Computed values

Calculations on AuGeBi [No. 156] with WC yield an electronic density of states near the Fermi level (within about 0.2 eV) of 0.478 states/eV per atom and a mean carrier speed at the Fermi energy of 11.01 10⁵ m/s.
With GGA-PBEsol, we obtain for InZnPt [No. 216] a frequency of the lowest Γ-point optical mode (negative values denote imaginary frequencies) of 137.0 cm^-1 and an electronic mean free path at T = 300 K of 13.87 nm.